{"formula": "MoWS6", "sg": "#99", "xc": "DFT (r2SCAN)", "remark": "doubtful: the gap is so narrow that the bands may be crossed or inverted", "theoretical minimum direct energy gap [eV]": 0.102}